Calculated properties

compound & symmetry & case & method & remark & result \\
\hline
monoclinic HfO2 & P21/c & interstitial F, net spin 1 μB at charge 0 and 0 μB at charge -1, in a metastable form at charge -1 & HSE06 & such values missed their lab check & 0 K emission peak width (FWHM) for capture of a CBM electron by the 0 charge state 0.63 eV \\
alpha-quartz SiO2 & No. 154 & Si-site vacancy, M_tot = 1 μ_B at q = -1, M_tot = 0 μ_B at q = -2, metastable state at q = -1 & r2SCAN & one charge is never the lowest (negative U); such values missed their lab check & 0 K emission peak width (FWHM) for capture of a CBM electron by the -1 charge state 0.67 eV; PL FWHM (0 K, hole capture, initial charge -2) 0.55 eV \\
diamond cubic Si & - & Zn interstitial, N↑ − N↓ equivalent to 1 μB at q = +1 and 0 μB at q = 0 & DD-r²SCAN & such values missed their lab check & 0 K emission peak width (FWHM) for capture of a CBM electron by the +1 charge state 0.04 eV; PL FWHM (0 K, hole capture, initial charge 0) 0.05 eV \\
β-Si3N4 & No. 176 & Mn dopant on a Si site, N↑ − N↓ equivalent to 3 μB at q = 0 and 4 μB at q = -1 & HSE06 & such values missed their lab check & 0 K emission peak width (FWHM) for capture of a CBM electron by the 0 charge state 0.62 eV; PL FWHM (0 K, hole capture, initial charge -1) 0.56 eV \\
wurtzite GaN & - & Si–vacancy complex (Si_Ga–V_N), N↑ − N↓ equivalent to 0 μB at q = +2 and 1 μB at q = +1 & DD-r²SCAN & the pair isn't bound at some charges; such values missed their lab check & 0 K emission peak width (FWHM) for capture of a CBM electron by the +2 charge state 0.38 eV; PL FWHM (0 K, hole capture, initial charge +1) 0.39 eV \\
cubic Y2O3 & No. 206 & O-site vacancy, N↑ − N↓ equivalent to 0 μB at q = +2 and 1 μB at q = +1 & HSE06 & the host also self-traps holes; such values missed their lab check & PL FWHM (0 K, hole capture, initial charge +1) 0.49 eV \\
4H-SiC & No. 186 & Pt interstitial, N↑ − N↓ equivalent to 1 μB at q = -1 and 0 μB at q = -2 & r2SCAN & such values missed their lab check & PL FWHM (0 K, hole capture, initial charge -2) 0.39 eV \\